Calculated properties

According to HSE06, CuLi5N2 [Pmmm, no. 47] has a calculated energy band gap of 1.07 eV.

At the PBE level, LiNa4IBr4 [Cmc21, no. 36] shows a ρ_calc of 3.14 g/cc, an energy above the convex hull of competing phases of 19 meV atom⁻¹ and a cohesive energy of 2.78 eV/atom.

At the r2SCAN level, KBaSb [P63/mmc] shows a ρ_calc of 4.22 g/cc, an energy above the convex hull of competing phases of -51 meV atom⁻¹ and a cohesive energy of 2.83 eV/atom.

According to r2SCAN+U, CoCr2O8 [P-1] has an average volume per atom of 13.2 Å³ per atom.

According to r2SCAN, YGd2H4 [P-3m1, no. 164] has an average volume per atom of 15.7 Å³ per atom.

According to r2SCAN+rVV10, Tl2MnTeO6 [P-31c] has a shear modulus of 28 GPa and a Young's modulus (Y) of 68 GPa.

According to r2SCAN, CoNpB4 [P4/mmm, no. 123] has a ρ_calc of 9.46 g/cc, an energy above the convex hull of competing phases of -34 meV atom⁻¹, a cohesive energy of 6.18 eV/atom and a Fermi-level density of states of 0.28 per eV per atom.

At the r2SCAN+rVV10 level, Tl3K2I7 [P2/m, no. 10] shows an E_form of -0.91 eV/atom.

According to PBE, KMo2F7 [P2/m] has a calculated energy band gap of 1.49 eV.

In experiments on PbF2 (Fm-3m), the density is 7.763 g/cm³ (fluorite, single crystal, 291 K). In experiments on PbF2 (phase not stated), the cohesive energy is 244.2 kcal/mol (experimental atomization energy per formula unit). At the r2SCAN level, beta-PbF2 shows a ρ_calc of 7.85 g/cc and a cohesive energy of 4.08 eV/atom.

Experimentally, PtCo (phase not stated) has a density of 15.74 g/cm³ (annealed, partially ordered). At the PBE level, fct PtCo shows a ρ_calc of 15.60 g/cc, an energy above the convex hull of competing phases of -9 meV atom⁻¹, a cohesive energy of 5.36 eV/atom and a Fermi-level density of states of 1.04 per eV per atom.

Experiment gives Cu2SnTe3 (phase not stated) a formation enthalpy of -118.7 kJ/mol (298 K, EMF). According to HSE06, Cu2SnTe3 [Cc] has an E_form of -0.25 eV/atom.

Experimentally, TiFeO3 (ilmenite, R-3) has an ordered moment of 4 μB (for Fe). At the r2SCAN+U level, TiFeO3 [Pnc2, no. 30] shows a largest atomic magnetic moment of 3.39 μ_B, a magnetisation μ0M of 0.00 T and an energetic preference for ferromagnetism over the lowest-lying alternative ordering of -24 meV per magnetic atom.

At the r2SCAN+rVV10 level, MnFeNi2Sb2 [P-4m2] shows a largest atomic magnetic moment of 4.00 μ_B, a magnetisation μ0M of 0.99 T, an absolute spin polarisation at the Fermi level of 26 % and an energetic preference for ferromagnetism over the lowest-lying alternative ordering of 46 meV per magnetic atom.

According to r2SCAN, HfTh2Y4O12 [P-1, no. 2] has a magnetization M of 0.00 μ_B/atom.

At the r2SCAN level, CrFeCa2O4 [I4/mmm, no. 139] shows an average volume per atom of 12.1 Å³ per atom.